DFT results

r²SCAN+rVV10 run on CaSi3 (space group I4/mmm), Mg substituting for Ca (17-fold site), 1 in 16 finished: substitution energy = 1.99 eV